First-principles data

crystal  symmetry  functional  average vF [10⁵ m/s]
tetragonal Ni₂AuZn  No. 139  DFT (r2SCAN)  3.174